First-principles data

According to DFT-r2SCAN, AlRhO₃ (C2/m) has a static relative permittivity of 8.

At the r2SCAN+rVV10 level, 2H-WTe2 (P63/mmc) shows a static relative permittivity of 15.

According to r2SCAN+rVV10, InGaS2 (P-1) has a static relative permittivity of 12.

At the r2SCAN+rVV10 level, Re₂O₅(SO₄)₂ (Pbcm) shows a static relative permittivity of 11.

According to r2SCAN+rVV10, MgAl₂Se₄ (R3̄m) has a static relative permittivity of 8.

According to DFT-r2SCAN, BaCa₂PN (Cc) has a static relative permittivity of 20.

According to DFT-r2SCAN, Li₃BiBr₆ (P31m) has a static relative permittivity of 7.

According to r2SCAN+rVV10, Ra₂LaI₂Br₅ (P2₁/m) has a static relative permittivity of 9.

At the r2SCAN+rVV10 level, BaAg2Se2 (I41/amd) shows a static relative permittivity of 14.

At the r2SCAN+D4 level, Hf2GeN2I4 (Pm) shows a static relative permittivity of 15.

According to r2SCAN+rVV10, CsZnScS₃ (Cmcm) has a static relative permittivity of 12.

According to r2SCAN+rVV10, Tl₃BO₃ (P6₃/m) has a static relative permittivity of 13.